First-principles data

[r2SCAN+rVV10] GaMe3 adsorbed on diamond(100)-(2×1), with one H on each dimer atom, intact molecule, surface coverage 0.99 nm^-2: shortest nonbonded distance from adsorbate Ga to surface H = 2.65 Å